## HfTiGe4 (space group C2/m, monoclinic), (1 1 0) facet, 8.9 Å thick
DFT (PBEsol) results
surface energy: 1.35 J/m²

## La3Ni4Si2 (space group C2/m, monoclinic), (0 1 0) facet, 6.0 Å thick
DFT (r2SCAN) results
surface energy: 1.42 J/m²